DFT results

According to r²SCAN + SOC, the lithium silver manganese oxide LiAg3Mn2O6 (C2/m, #12) has an orbital moments (spins along a, Mn) of -0.014 μB and an orbital moments (spins along b, Mn) of -0.014 μB.